DFT results

| crystal | case | functional | remark | result |
|---|---|---|---|---|
| the reaction CH3C(CH2)C(CH3)CH3* → dmbd* + H* on Ru(10-15) | dmbd: 2,3-dimethylbutadiene | rev-vdW-DF2 | this method missed its lab check | activation energy from the adsorbed reactant 0.07 eV |
| elementary step MoONCl3* → MoONCl2* + Cl* on β-Mo2N(001) (Mo/N termination) | - | optB88-vdW//rev-vdW-DF2 | the same calculation in rev-vdW-DF2 missed its lab check | activation energy from the adsorbed reactant 0.26 eV |
| decomposition of adsorbed MoF3 to adsorbed MoF2 and adsorbed F on the silicon-terminated (10-11) face of hexagonal MoSi2 | - | RPBE//rev-vdW-DF2 | the surface itself rearranges; a bond is so stretched that an adsorbate may be little more than its pieces; the saddle has no imaginary mode on a rigid slab; the barrier may be too low, as DFT didn't follow the whole path; the barrier may be far too high, as the path may not begin at the reactant's lowest pose; the path may not begin at the reactant's pose | activation energy from the adsorbed reactant 0.65 eV |
| the reaction MoHCp2* → MoH(Cp)* + (Cp)* on Mo(321) | - | RPBE//rev-vdW-DF2 | - | activation energy from the adsorbed reactant 0.16 eV |
| the reaction C2H6* → 2 CH3* on Rh(111) | - | rev-vdW-DF2 | this method missed its lab check | activation energy from the adsorbed reactant 1.96 eV; transition-state energy referenced to the vapour-phase reactant 1.67 eV |
| HCOO* → CO2* + H* on Ni(111) | - | r²SCAN+rVV10//rev-vdW-DF2 | the same calculation in rev-vdW-DF2 missed its lab check | activation energy from the adsorbed reactant 0.95 eV |
| CH3C(C)CH* → CH3C(C)C* + H* on Ir(111) | - | optB88-vdW//rev-vdW-DF2 | the same calculation in rev-vdW-DF2 missed its lab check | activation energy from the adsorbed reactant 0.94 eV |
| SiHI* → SiH* + I* on the Si-terminated CoSi2(111) surface | - | optB88-vdW//rev-vdW-DF2 | the same calculation in rev-vdW-DF2 missed its lab check | activation energy from the adsorbed reactant 0.42 eV |
| reaction Ti(cyclo[CCHCHCHCH])(CH3)2(Cp)* → Ti(CH3)2(Cp)* + cyclo[CCHCHCHCH]* on N/Ti-terminated TiN(100) | - | r²SCAN+rVV10//rev-vdW-DF2 | the same calculation in rev-vdW-DF2 missed its lab check; only an estimate, as no saddle converged | activation energy from the adsorbed reactant 0.68 eV |
| cleavage of iodine from surface-bound SiHI, with SiH and I both staying adsorbed, on C54-TiSi2(111) terminated by silicon | - | RPBE//rev-vdW-DF2 | - | activation energy from the adsorbed reactant 0.45 eV |
| reaction CN* → C* + N* on Ni/Si-terminated NiSi(010) (axes b < a < c) | - | optB88-vdW//rev-vdW-DF2 | the same calculation in rev-vdW-DF2 missed its lab check | activation energy from the adsorbed reactant 1.80 eV |
| elementary step Al(C2H5)F* → AlF* + C2H5* on Al-terminated γ-phase TiAl(110) | - | rev-vdW-DF2 | this method missed its lab check; the top lies below the separated reactants or products | activation energy from the adsorbed reactant 0.50 eV |